Simulation summary

compound & space group & theory & remark & net magnetic moment μ [μ_B/atom] \\
\hline
KLaTe2 & R-3m & r2SCAN+rVV10 & - & 0.00 \\
Zr2BN & Cmcm & r²SCAN & - & 0.00 \\
Ta2Ni3Si & P63/mmc & r²SCAN & - & 0.48 \\
CaAl2As2O7 & R32 & HSE06 & - & 0.00 \\
ZrCu8In3 & R3m & r2SCAN+rVV10 & - & 0.00 \\
Tb2RhAl3 & R-3m & r²SCAN & 4f moments left out & 0.00 \\
Sc4ZnAl3 & Im-3m & r²SCAN & - & 0.00 \\
In2MoO6 & P42/mnm & r2SCANh & - & 0.00 \\